DFT results

cubic AlP, Sb-on-Al substitution, 1E20 defects/cc, defect charge +2, free-carrier scattering off | PBEsol (partly with r2SCAN force constants) + T-matrix and Boltzmann transport (remark: the same calculation in r2SCAN missed its lab check on dopants that give free carriers) | mean inverse phonon lifetime at 1 THz from the defect mass difference alone: 0.68 ns⁻¹ | mean inverse phonon lifetime at 1.5 THz from the defect mass difference alone: 6.0 ns⁻¹ | mean inverse phonon lifetime at 2 THz from the defect mass difference alone: 57 ns⁻¹ | mean inverse phonon lifetime at 3 THz from the defect mass difference alone: 100 ns⁻¹ | mean inverse phonon lifetime at 4 THz from the defect mass difference alone: 48 ns⁻¹ | mean inverse phonon lifetime at 6 THz from the defect mass difference alone: 40 ns⁻¹
SiH3 adsorbed on Mo(110) precovered with 8.9 Cl per nm², 1.12 nm² cell | rev-vdW-DF2 (remark: the layer rearranges into a higher form than its reference, and a lower one may exist) | shortest interfacial Si–Mo bond, adsorbate Si to surface Mo: 2.57 Å | shortest interfacial H–Mo bond, adsorbate H to surface Mo: 1.91 Å | largest Si-H bond length inside the adsorbate: 1.61 Å
Mo/N-terminated β-Mo2N(001) covered with atomic oxygen, supercell area of 1.08 nm² | r2SCAN+rVV10//rev-vdW-DF2 (remark: not checked against measurements; the surface itself rearranges; at best metastable in rev-vdW-DF2; the program warned about an electronic state; may be far too high, as forms that rebuild the surface were set aside) | E_f per adsorbate at 17.6 nm⁻² (average, referenced to O2(g)): -2.74 eV
anatase TiO2, B_i diffusion, path: the lowest for long-range travel, charge +3 | DFT-PBEsol (remark: not checked against measurements) | minimum eigenvalue of ΔPij = Pij(saddle) − ⟨Pij(ground state)⟩, averaged over orientations, P being the elastic dipole tensor (positive for expansion): 1.3 eV | intermediate principal component of the activation elastic dipole, saddle point minus orientation-averaged ground state (positive if it expands the crystal): 3.9 eV | highest principal value of the activation elastic dipole tensor (saddle point minus orientation-averaged ground state, positive for expansion): 4.9 eV
an isolated pair of neutral Be and Fe atoms, lowest electronic state found, positive if the Fe end is positive | scalar-relativistic r2SCAN | dipole moment at a separation of 1.4 Å: 1.38 D | dipole moment at a separation of 1.5 Å: 1.68 D | dipole moment at a separation of 1.6 Å: 1.92 D | dipole moment at a separation of 1.8 Å: 1.38 D | dipole moment at a separation of 2 Å: 1.31 D
hexagonal RhNiP [P-62m, #189], after r2SCAN structural relaxation | PBEsol + Boltzmann transport with a constant relaxation time (remark: the same calculation in r2SCAN missed its lab check on Hall coefficients for a constant mean free path; the mean Hall coefficient's sign depends on the scattering that is assumed) | low-field ordinary Hall constant at 295 K for a field applied along the a direction (positive if hole-like): 0.801 ×10⁻¹⁰ m³/C | ordinary part of the weak-field Hall coefficient at 295 K for H//c (RH < 0 if electron-like): -2.05 ×10⁻¹⁰ m³/C | ordinary Hall effect (OHE) coefficient averaged over orientations at 295 K (weak field, negative for electrons): -0.148 ×10⁻¹⁰ m³/C
4H-SiC, Ge_i diffusion, path: the lowest for long-range travel within one plane, charge +2 | DFT-r2SCAN (remark: not checked against measurements) | migration energy: 2.06 eV
gaseous IrCp(thf), name: (cyclopentadienyl)(tetrahydrofuran)iridium | binary-encounter-Bethe (BEB) theory on Hartree-Fock orbitals with an ωB97M-V threshold (remark: not checked against measurements; Hartree-Fock's electronic state may differ from DFT's; a ground state's spin is unsure) | 50 eV total electron ionisation (EI) cross-section: 29.2 Å² | 70 eV total electron ionisation (EI) cross-section: 30.6 Å² | 100 eV total electron ionisation (EI) cross-section: 29.7 Å² | 200 eV total electron ionisation (EI) cross-section: 23.6 Å² | 500 eV total electron ionisation (EI) cross-section: 13.9 Å² | 1000 eV total electron ionisation (EI) cross-section: 8.43 Å²